Simulation summary

We ran DFT-PBEsol on a substitutional Sb impurity at the Bi site (SbBi) in BiF6Mo (R-3) (substitution level 1/4) and found that its substitution energy is 0.64 eV.
When S substituting for O (site 1 of 6) in La3LuO6 (Pm) (1 in 18) is calculated with TM, the computed largest gap near EF is 3.210 eV and the computed HOMO-LUMO gap is 3.210 eV.
We ran PET-MAD-S 1.6 (machine-learned potential) on the monoclinic F6Na3Sc(001) surface (d_slab = 8.1 Å) and found that its E_surf is 0.53 J m-2.
We ran PBEsol+SOC on FeGeHf (I4/mmm) and found that its magnetization M is 0.52 μ_B/atom.